First-principles data

Bi4AuPd2(10-11) (R-3m), film thickness 11.8 Å / r2SCAN+SOC (remark: doubtful) / DOS near EF (about ±0.2 eV): 0.327 states/eV per atom